First-principles data

Pt$_{2}$RhNi [No. 139] / r²SCAN / plasma frequency 5.50 eV / rms Fermi velocity 3.73 ×10⁵ m/s / resistivity times mean free path 7.29 ×10⁻¹⁶ Ω m² / lowest plasma frequency 4.56 eV / highest plasma frequency 5.91 eV / resistivity times mean free path along best axis 6.47 ×10⁻¹⁶ Ω m²
PdCoSc$_{2}$ [No. 225] / r²SCAN / plasma frequency 4.27 eV / rms Fermi velocity 5.17 ×10⁵ m/s / resistivity times mean free path 14.6 ×10⁻¹⁶ Ω m²
Cu$_{5}$Pt$_{6}$Rh [No. 71] / r²SCAN / plasma frequency 3.48 eV / rms Fermi velocity 2.60 ×10⁵ m/s / resistivity times mean free path 12.7 ×10⁻¹⁶ Ω m² / lowest plasma frequency 3.36 eV / highest plasma frequency 3.69 eV / resistivity times mean free path along best axis 11.4 ×10⁻¹⁶ Ω m²
Rh$_{2}$TaTe$_{6}$ [No. 12] / r²SCAN+rVV10 / plasma frequency 2.98 eV / rms Fermi velocity 4.61 ×10⁵ m/s / resistivity times mean free path 27.0 ×10⁻¹⁶ Ω m² / lowest plasma frequency 2.36 eV / highest plasma frequency 3.82 eV / resistivity times mean free path along best axis 17.3 ×10⁻¹⁶ Ω m²
Pd$_{5}$Sb$_{2}$Se$_{2}$ [No. 12] / r²SCAN / plasma frequency 3.45 eV / rms Fermi velocity 4.69 ×10⁵ m/s / resistivity times mean free path 20.3 ×10⁻¹⁶ Ω m² / lowest plasma frequency 2.84 eV / highest plasma frequency 3.78 eV / resistivity times mean free path along best axis 16.8 ×10⁻¹⁶ Ω m²
NbTi$_{2}$Ge [No. 123] / r²SCAN / plasma frequency 4.17 eV / rms Fermi velocity 3.72 ×10⁵ m/s / resistivity times mean free path 11.2 ×10⁻¹⁶ Ω m² / lowest plasma frequency 3.56 eV / highest plasma frequency 4.45 eV / resistivity times mean free path along best axis 9.83 ×10⁻¹⁶ Ω m²
RuMn$_{2}$Ta$_{3}$ [No. 123] / r²SCAN / plasma frequency 3.97 eV / rms Fermi velocity 5.06 ×10⁵ m/s / resistivity times mean free path 16.9 ×10⁻¹⁶ Ω m² / lowest plasma frequency 3.19 eV / highest plasma frequency 4.31 eV / resistivity times mean free path along best axis 14.7 ×10⁻¹⁶ Ω m²
Sc3IrCu [Cmcm] / r²SCAN / plasma frequency 3.50 eV / rms Fermi velocity 3.69 ×10⁵ m/s / resistivity times mean free path 15.5 ×10⁻¹⁶ Ω m² / lowest plasma frequency 3.03 eV / highest plasma frequency 3.89 eV / resistivity times mean free path along best axis 13.1 ×10⁻¹⁶ Ω m²
AlMoW$_{3}$ [No. 12] / r²SCAN / plasma frequency 3.53 eV / rms Fermi velocity 3.94 ×10⁵ m/s / resistivity times mean free path 16.7 ×10⁻¹⁶ Ω m² / lowest plasma frequency 3.49 eV / highest plasma frequency 3.59 eV / resistivity times mean free path along best axis 15.7 ×10⁻¹⁶ Ω m²
PtRhMnHf [No. 119] / r²SCAN / plasma frequency 5.81 eV / rms Fermi velocity 6.93 ×10⁵ m/s / resistivity times mean free path 10.5 ×10⁻¹⁶ Ω m² / lowest plasma frequency 3.10 eV / highest plasma frequency 6.77 eV / resistivity times mean free path along best axis 7.74 ×10⁻¹⁶ Ω m²
Ag3Sn4Te8 [C2/m] / r²SCAN+rVV10 / plasma frequency 3.47 eV / rms Fermi velocity 5.56 ×10⁵ m/s / resistivity times mean free path 23.9 ×10⁻¹⁶ Ω m² / lowest plasma frequency 3.30 eV / highest plasma frequency 3.68 eV / resistivity times mean free path along best axis 22.1 ×10⁻¹⁶ Ω m²
Sn$_{5}$AgAs$_{4}$ [No. 139] / r²SCAN / plasma frequency 7.08 eV / rms Fermi velocity 11.5 ×10⁵ m/s / resistivity times mean free path 11.7 ×10⁻¹⁶ Ω m² / lowest plasma frequency 4.28 eV / highest plasma frequency 8.13 eV / resistivity times mean free path along best axis 9.15 ×10⁻¹⁶ Ω m²
RhCoY$_{4}$ [No. 15] / r²SCAN / plasma frequency 1.86 eV / rms Fermi velocity 2.43 ×10⁵ m/s / resistivity times mean free path 38.6 ×10⁻¹⁶ Ω m² / lowest plasma frequency 1.44 eV / highest plasma frequency 2.19 eV / resistivity times mean free path along best axis 29.7 ×10⁻¹⁶ Ω m²
Hf3CoIrCuAl3 [P-6] / r²SCAN / plasma frequency 2.91 eV / rms Fermi velocity 5.22 ×10⁵ m/s / resistivity times mean free path 32.4 ×10⁻¹⁶ Ω m² / lowest plasma frequency 0.75 eV / highest plasma frequency 4.93 eV / resistivity times mean free path along best axis 11.6 ×10⁻¹⁶ Ω m²
Ga$_{5}$Au$_{2}$Mg$_{4}$ [No. 10] / r²SCAN / plasma frequency 6.27 eV / rms Fermi velocity 9.50 ×10⁵ m/s / resistivity times mean free path 12.8 ×10⁻¹⁶ Ω m² / lowest plasma frequency 5.38 eV / highest plasma frequency 7.38 eV / resistivity times mean free path along best axis 9.89 ×10⁻¹⁶ Ω m²
Ti$_{4}$C$_{3}$As [No. 194] / r²SCAN / plasma frequency 3.33 eV / rms Fermi velocity 3.28 ×10⁵ m/s / resistivity times mean free path 16.3 ×10⁻¹⁶ Ω m² / lowest plasma frequency 3.29 eV / highest plasma frequency 3.35 eV / resistivity times mean free path along best axis 15.9 ×10⁻¹⁶ Ω m²
Ba$_{2}$GeN [No. 62] / r²SCAN+rVV10 / plasma frequency 1.96 eV / rms Fermi velocity 2.30 ×10⁵ m/s / resistivity times mean free path 31.8 ×10⁻¹⁶ Ω m² / lowest plasma frequency 1.94 eV / highest plasma frequency 1.97 eV / resistivity times mean free path along best axis 30.5 ×10⁻¹⁶ Ω m²
Mg8RuPd2 [Immm] / r²SCAN / plasma frequency 4.59 eV / rms Fermi velocity 5.97 ×10⁵ m/s / resistivity times mean free path 15.0 ×10⁻¹⁶ Ω m² / lowest plasma frequency 3.62 eV / highest plasma frequency 5.15 eV / resistivity times mean free path along best axis 11.4 ×10⁻¹⁶ Ω m²
Ba$_{4}$Se$_{3}$Br [No. 139] / r²SCAN+rVV10 / plasma frequency 2.85 eV / rms Fermi velocity 6.30 ×10⁵ m/s / resistivity times mean free path 38.4 ×10⁻¹⁶ Ω m² / lowest plasma frequency 2.58 eV / highest plasma frequency 2.98 eV / resistivity times mean free path along best axis 35.0 ×10⁻¹⁶ Ω m²
CaCu5-type Pt$_{5}$Nd / r²SCAN / plasma frequency 5.16 eV / rms Fermi velocity 5.36 ×10⁵ m/s / resistivity times mean free path 10.3 ×10⁻¹⁶ Ω m² / lowest plasma frequency 4.54 eV / highest plasma frequency 6.23 eV / resistivity times mean free path along best axis 7.12 ×10⁻¹⁶ Ω m²
YNi2Al [Pmma] / r²SCAN / plasma frequency 4.03 eV / rms Fermi velocity 4.46 ×10⁵ m/s / resistivity times mean free path 14.3 ×10⁻¹⁶ Ω m² / lowest plasma frequency 3.60 eV / highest plasma frequency 4.65 eV / resistivity times mean free path along best axis 10.7 ×10⁻¹⁶ Ω m²
SnPt$_{8}$Sr$_{3}$ [No. 160] / r²SCAN / plasma frequency 3.46 eV / rms Fermi velocity 4.00 ×10⁵ m/s / resistivity times mean free path 17.6 ×10⁻¹⁶ Ω m² / lowest plasma frequency 3.17 eV / highest plasma frequency 3.60 eV / resistivity times mean free path along best axis 16.3 ×10⁻¹⁶ Ω m²
Hf7Co3 [P63mc] / r²SCAN / plasma frequency 1.66 eV / rms Fermi velocity 1.45 ×10⁵ m/s / resistivity times mean free path 27.5 ×10⁻¹⁶ Ω m² / lowest plasma frequency 1.62 eV / highest plasma frequency 1.68 eV / resistivity times mean free path along best axis 25.2 ×10⁻¹⁶ Ω m²
Ga$_{5}$Rh$_{3}$ [No. 2] / r²SCAN / plasma frequency 1.84 eV / rms Fermi velocity 2.84 ×10⁵ m/s / resistivity times mean free path 47.5 ×10⁻¹⁶ Ω m² / lowest plasma frequency 1.62 eV / highest plasma frequency 2.04 eV / resistivity times mean free path along best axis 40.4 ×10⁻¹⁶ Ω m²
RhSrAs$_{2}$ [No. 63] / r²SCAN / plasma frequency 4.02 eV / rms Fermi velocity 4.94 ×10⁵ m/s / resistivity times mean free path 16.9 ×10⁻¹⁶ Ω m² / lowest plasma frequency 2.21 eV / highest plasma frequency 4.68 eV / resistivity times mean free path along best axis 12.5 ×10⁻¹⁶ Ω m²
Ta2Rh4Zn3 [C2/m] / r²SCAN / plasma frequency 3.76 eV / rms Fermi velocity 4.72 ×10⁵ m/s / resistivity times mean free path 17.8 ×10⁻¹⁶ Ω m² / lowest plasma frequency 2.75 eV / highest plasma frequency 4.83 eV / resistivity times mean free path along best axis 10.9 ×10⁻¹⁶ Ω m²
GaZn$_{3}$Ba$_{2}$ [No. 69] / r²SCAN / plasma frequency 3.17 eV / rms Fermi velocity 3.38 ×10⁵ m/s / resistivity times mean free path 20.7 ×10⁻¹⁶ Ω m² / lowest plasma frequency 2.63 eV / highest plasma frequency 3.60 eV / resistivity times mean free path along best axis 17.1 ×10⁻¹⁶ Ω m²
Hf4Ru3Zn [Pmmm] / r²SCAN / plasma frequency 3.34 eV / rms Fermi velocity 5.77 ×10⁵ m/s / resistivity times mean free path 25.9 ×10⁻¹⁶ Ω m² / lowest plasma frequency 2.78 eV / highest plasma frequency 3.79 eV / resistivity times mean free path along best axis 20.8 ×10⁻¹⁶ Ω m²
Cr$_{3}$S$_{4}$ [No. 227] / r²SCAN / plasma frequency 1.90 eV / rms Fermi velocity 2.83 ×10⁵ m/s / resistivity times mean free path 42.4 ×10⁻¹⁶ Ω m² / spin polarisation of current 100 %
InRh$_{3}$Hf$_{2}$ [No. 123] / r²SCAN / plasma frequency 4.63 eV / rms Fermi velocity 5.07 ×10⁵ m/s / resistivity times mean free path 12.3 ×10⁻¹⁶ Ω m² / lowest plasma frequency 1.77 eV / highest plasma frequency 5.53 eV / resistivity times mean free path along best axis 8.73 ×10⁻¹⁶ Ω m²
Sc$_{6}$Te$_{3}$SeS$_{2}$ [No. 12] / r²SCAN / plasma frequency 2.31 eV / rms Fermi velocity 3.30 ×10⁵ m/s / resistivity times mean free path 33.7 ×10⁻¹⁶ Ω m² / lowest plasma frequency 1.05 eV / highest plasma frequency 2.78 eV / resistivity times mean free path along best axis 24.1 ×10⁻¹⁶ Ω m²
La2Cu3AuAl4 [P-4m2] / r²SCAN / plasma frequency 4.66 eV / rms Fermi velocity 4.91 ×10⁵ m/s / resistivity times mean free path 12.3 ×10⁻¹⁶ Ω m² / lowest plasma frequency 3.78 eV / highest plasma frequency 5.05 eV / resistivity times mean free path along best axis 10.6 ×10⁻¹⁶ Ω m²